DFT results

| Crystal | Space group | Functional | Energy of mixing from Bi2Sb2SeTe5 and Bi2As2SeTe5 in the P2/m structure [meV/atom] |
|---|---|---|---|
| Bi₂SbAsSeTe₅ | #6 | PBE+D3(BJ) | -1.586 |